In the lab, Mg0.5Zn0.5O (alloy) shows a band gap of 4.5 eV (film). With GW (G₀W₀@r2SCAN), we obtain for the (100) surface of MgZnO2 (Pmma) (6.4 Å film) a calculated band gap of 4.9 eV.

With r²SCAN, we obtain for the (110) surface of Fe2HfF8 (I-42m) (3.5 Å film) a largest spin moment on one atom of 3.400 μB.

Calculations on MgHf2S4 (C2/m) with HSE12s yield a calculated band gap of 0.0 eV.

Calculations on the (11-20) surface of ZrTiPt2Si2 (R3m) (6.3 Å film) with r2SCAN+SOC yield a calculated band gap of 0.0 eV.

With HSE06+D3(BJ), we obtain for ordered Hf₀.₅Zr₀.₅S₂ (#8) (remark: doubtful: it includes the strain energy of another functional's geometry) an energy of mixing from ZrS2 and HfS2 in the P63mc structure of 0.827 meV/atom.

Calculations on Ge1 Ni3 Pd2 Si3 (010) (#38) (16.1 Å thick film) with PET-OMat-S (machine-learned potential) yield a surface energy of 1.4 J/m2.

With HSE, we obtain for the (100) surface of BaPdCuSb2 (P4/nmm) (7.0 Å film) a density of states within about 0.2 eV of the Fermi level of 0.572 states/eV per atom.

Calculations on N4 Ti1 V1 Zr1 (#36) with HSE yield a volume of 10 Å³/atom.